First-principles data

| crystal | symmetry | theory | bulk modulus [GPa] |
|---|---|---|---|
| B4P2AsSb | P-4m2 | PET-OMat-S (machine-learned potential) | 130 |
| PdNi3Nb4Ta4 | I4mm | r²SCAN | 202 |
| SrTaNO2 | P4mm | GGA-PBEsol | 156 |
| NbGa | Cmcm | PET-OMAD-S (machine-learned potential) | 155 |
| ZnHg2SeTe2 | I-4m2 | PET-MAD-S 1.6 (machine-learned potential) | 44 |
| Ga2Ag2LaMg | P-3m1 | GGA-PBEsol | 76 |
| NbTa6 | R-3 | MACE-MPA-0 (machine-learned potential) | 196 |
| SrBaRb2I6 | R3 | GGA-PBEsol | 13 |
| Li2HF | C2/m | PET-OMAD-S (machine-learned potential) | 51 |
| NbRuPtCu | Pmmm | GGA-PBEsol | 255 |
| GaFe5 | Cmmm | GGA-PBEsol | 183 |
| MgB2GeO6 | R-3 | MACE-MPA-0 (machine-learned potential) | 159 |
| GaCsF4 | P4/mmm | GGA-PBEsol | 57 |
| HgZnMg4O6 | C2/m | MACE-MPA-0 (machine-learned potential) | 138 |
| Mg2HgZnTe4 | I-42m | GGA-PBEsol | 40 |
| InAl3P2Sb2 | R3m | PBEsol+D3(BJ)+SOC | 67 |